Computed values

Calculations on S8 Sn2 Ti1 Zr1 (C2/m, monoclinic) with r2SCAN (remark: doubtful) yield a directionally averaged hole effective mass (harmonic mean) of 0.432 m_e.
Calculations on Ni3 Pt5 Si4 (I-42m, tetragonal) (I-42m order with 75% unlike pairs) with LDA (remark: doubtful: it includes the strain energy of another functional's geometry) yield an E_form of -0.6 eV per atom.
Calculations on Ge3 Pd7 Si1 (P-6m2, hexagonal) with r2SCAN yield a cell volume per atom of 15 A^3/atom.
Calculations on Cl4 Cu4 I2 K1 Rb1 (Pm, monoclinic) with PBEsol yield an effective mass of electrons of 0.37 m_e.